In14Mg4Sb17 [#44] by r²SCAN+rVV10 -> volumetric mass density 5.28 g/cm^3, energy above the lowest-energy combination of other phases 29 meV atom⁻¹, E_coh 2.84 eV/atom, N(EF) 0.18 per eV per atom